DFT results

A Ga atom (bonded to 4 O at 1.79 to 1.91 Å) in amorphous-phase InGaZnO4 (defect-free quenched configuration #5) was studied in r2SCAN (remark: such values missed their lab check; a learned potential made the glass), where its quadrupole coupling C_Q of ⁷¹Ga equals 21.7 MHz and its field-gradient asymmetry η equals 0.75.